First-principles data

(101) face of low cristobalite (SiO2) bearing 4.9 F atoms per nm², etch step (*O)SiF3 + HF(g) + HF(g) → *OH + HF(g) + SiF4(g) (HF breaking the last Si-O back bond, with a second HF as the proton's relay; once the site has reacted with 2 HF), 1.63 nm² supercell
functional: RPBE//r2SCAN+rVV10
remark: not checked against measurements; a lower adsorbed state, with the proton already passed, may exist
pre-reaction coadsorption energy of the two molecules (negative values indicate binding): -0.11 eV

Si(111), with one H on each top Si atom, etch step (*Si)SiF3 + HF(g) + HF(g) → *SiH + HF(g) + SiF4(g) (HF breaking the last Si-Si back bond, with a second HF as the proton's relay; once the site has reacted with 2 HF), 1.15 nm² cell
functional: HSE06-D3(BJ)//r2SCAN+rVV10
remark: not checked against measurements
ΔE_co-ads of the two molecules prior to reaction (negative means binding): -0.60 eV
overall reaction energy, separated reactants to separated products: -1.55 eV
reaction energy from the separated reactants to the adsorbed products, before desorption: -2.04 eV
total desorption energy of both gaseous products: 0.49 eV

amorphous Si3N4 with 4.3 NH2 and 4.3 NH per nm², etch step (*N)SiF3 + HF(g) + H2O(g) → *NH + H2O(g) + SiF4(g) (HF breaking the last Si-N back bond, with H2O as the proton's relay; once the site has reacted with 2 HF; the site also has a dative bond to *NH2), at the Si that starts bonded to F at 1.61, F at 1.61, F at 1.63, N at 1.72 and N at 2.15 Å, whose 1.72 Å bond breaks, 1.16 nm² cell
functional: HSE06-D3(BJ)//r2SCAN+rVV10 with a CCSD(T) cluster correction
remark: not checked against measurements; one patch of a glass that a learned potential made; one site of one small amorphous model; the surface is metastable, as it has a lower form
pre-reaction coadsorption energy of the two molecules (negative values indicate binding): -0.97 eV